First-principles data

Ga₃Al₅P₇As in R3m, #160, gallium-site zinc (Zn_Ga) (site 1 of 3), 1 in 9 by HSE06 => calculated HOMO-LUMO energy gap ΔE_HL 0.000 eV
LiH₃S₂ in C2/m, #12 by rev-vdW-DF2 => electron band mass 0.50 m_0
Mg₃MoO₆ in R3, #146 by rev-vdW-DF2 => calculated largest energy gap near the Fermi level 2.462 eV, calculated HOMO-LUMO energy gap ΔE_HL 2.462 eV
BeZn₇Te₈ in Amm2, #38, zinc-site cadmium (Cd_Zn) (site 2 of 4), 1 in 14 by r²SCAN => calculated largest energy gap near the Fermi level 1.940 eV, calculated HOMO-LUMO energy gap ΔE_HL 1.940 eV
MoNi₂Si₃ in Pmc2₁, #26 by LAK (remark: doubtful: it includes the strain energy of another functional's geometry) => formation energy per atom -0.3 eV per atom
rock-salt lead polonide(001), 6.6 Å film by rVV10 (remark: doubtful: it includes the strain energy of another functional's geometry) => γ_surf 0.3 J m⁻²
Hf3Zr3S2Se10 in Cm by GLLB-SC (remark: doubtful) => electron band mass 0.56 m_0
GeSbTe₃ in R3̄, #148, 2D slab, 2 layers by LDA => calculated energy gap 0.4 eV
La₂Pt₄AlSi₃ in C222, #21, neutral native aluminum interstitial (Alᵢ), 30-atom cell, from the pure elements by SevenNet-l3i5 (machine-learned potential) => ΔE_f 1.7 eV
Hf₃ZrC₂N₂(010) in C2/m, #12, 4.9 Å film by PBEsol => γ_surf 3.6 J m⁻²
Lu3ScHfN4 in Cm by OFR2 => calculated energy gap 0.0 eV
Ti₄Fe in I4/m, #87 by LDA (remark: doubtful: it includes the strain energy of another functional's geometry) => formation energy per atom -0.1 eV per atom
LaSc₃H₄I₈ in Imm2, #44 by rVV10 => V/N 26 Å3/atom
CsNbCl₆ (cesium hexachloroniobate(V)) in R3̄m, #166, niobium-site hafnium (Hf_Nb), 1 in 4 by r²SCAN => net spin magnetisation per cell 1 μB, largest local magnetic moment (spin contribution) 0.110 μB
CaF2-type cobalt disilicide, cobalt-site gallium (Ga_Co), 1 in 8 by OFR2 => density of states within about 0.4 eV of the Fermi energy 0.237 states/eV per atom
Rb3HCl2 in P-3m1, (10-10) surface, 11.7 Å film by PET-OMAD-S (machine-learned potential) => γ_surf 0.3 J m⁻²
Co₅Pt₂(001) in C2/m, #12, 17.1 Å film by r²SCAN => magnetic moment 1.5 μB per atom
BaCuSb in P63/mmc, (11-20) surface, 4.5 Å film by r²SCAN => valence band maximum below the vacuum level 3.4 eV
MnCuZn₆ in P4/mmm, #123, neutral manganese-on-copper antisite (Mn_Cu), 32-atom cell by r²SCAN => mean outward relaxation of the nearest neighbours around the defect 0.026 Å, largest displacement magnitude among host-lattice atoms 0.067 Å
GaS in R-3m, Ir substituting for S, 1 in 14 by optB86b-vdW (remark: doubtful: it includes the strain energy of another functional's geometry) => substitutional energy 3.9 eV
MgSn₂ in C2/m, #12 by PBEsol => shortest interatomic distance d_min 2.997 Å
Sc₃InN₄(100) in I4/mmm, #139, 4.5 Å film by LAK => calculated lowest direct band-gap energy E_dir 1.657 eV
Au₄InBiSb₂ in I4/mmm, #139, neutral antimony vacancy (V_Sb), 32-atom cell, from the pure elements by r²SCAN => ΔE_f 1.0 eV
SiGe in P4₁22, #91, silicon-site antimony (Sb_Si), 1 in 32 by r²SCAN => a-axis length 5.562 Å, c-axis lattice parameter 5.568 Å, mean dopant–neighbour distance over the 4 closest atoms 2.599 Å, atomic volume change ΔΩ/Ω_0 0.814 %